DFT results

Within OFR2, Ag2Ga2S3Te in C2 is found to have a CBM effective mass of 0.13 m_e.
cadmium stannate in C2/m was studied in EV93, where its CBM effective mass equals 0.21 m_e. In the lab, Cd2SnO4 (phase not stated) shows an electron mass of 0.25 m_e (film, degenerate n-type, highest value among samples, infrared plasma reflectivity).
Mg2CaI6 in C2/m was studied in DFT (LDA) (remark: doubtful), where its CBM effective mass equals 0.68 m_e.
Within DFT-HSE06, Sr2Lu2AgAuS6 in Amm2 is found to have a CBM effective mass of 0.65 m_e.
Within optB86b-vdW, Pb4Se2TeS in Cm (remark: doubtful) is found to have a CBM effective mass of 0.15 m_e.
In2Ga3AsP4 in Imm2 was studied in DFT-r2SCAN, where its CBM effective mass equals 0.10 m_e.
Al2TeS4 in C2/m was studied in r²SCAN+D3(BJ)-ATM+SOC, where its CBM effective mass equals 0.48 m_e.
RbLi2As in R-3m was studied in DFT-PBEsol, where its CBM effective mass equals 0.16 m_e.